{"compound": "θ-TaN(0001), with a full layer of NH in the places of the next N", "system": "reaction Mo(CO)6 → Mo(CO)5* + CO, 0.89 nm² cell, gas at 10 Pa", "method": "transition-state theory on optB88-vdW//r²SCAN+rVV10", "remark": "not checked against measurements; a product has no bond to the surface, and might desorb; a structure isn't fully relaxed; its electronic state is in doubt", "Arrhenius activation energy of desorption of the gaseous product (250 °C) [eV]": 0.18, "log10 of the rate constant of desorption of the gaseous product in s⁻¹ (250 °C)": 12.2}